First-principles data

4H-SiC, Mg_Si-S_C complex, 4H polytype, charge +1, spin 1/2, on the quasi-cubic site of C and the quasi-cubic site of Si, about C1 symmetry, nucleus: Si with 4 C at 1.87 to 1.91 Å, 1.87 Å from the atom with the most spin / hybrid DFT (HSE06) (remark: the isotropic part lacks core polarization) / principal ²⁹Si hyperfine value (smallest in size) 24.6 MHz / principal ²⁹Si hyperfine value (middle in size) 25.2 MHz / principal ²⁹Si hyperfine value (largest in size) 26.0 MHz